Crystal & Space group & System & Functional & Remark & Hf-177 isotropic HFCC [MHz] & ¹⁷⁷Hf anisotropic hyperfine parameter b (A∥ = a + 2b) [MHz] \\
\hline
o-HfO₂ & Pca2₁ & Sc_Hf, charge +1, spin 1, about C1 symmetry, nucleus: Hf with 7 O at 2.02 to 2.25 Å, 2.25 Å from the atom with the most spin & DD-PBE0 on HSE06 geometries & a lower, rearranged state exists; the electron may be partly the host's own; the isotropic part lacks core polarization & -7.33 & 0.37 \\